First-principles data

Calculations on Ge(CH3)2(OCH3)2 (T = 430 °C) with B3LYP-D3(BJ) saddle energies with OrbMol vibrations in transition-state theory and a hole-coating simulation yield a log10 of the dose required to coat the hole (Pa·s) of 5.29 and a log10 of the coated area fraction on the slower surface of -1.44.
With B3LYP-D3(BJ) saddle energies with OrbMol vibrations in transition-state theory and a hole-coating simulation, we obtain for SiH[N(CH3)2]3 at a temperature of 180 °C a log10 of the dose required to coat the hole (Pa·s) of 5.86 and a log10 of the coated area fraction on the slower surface of -7.65.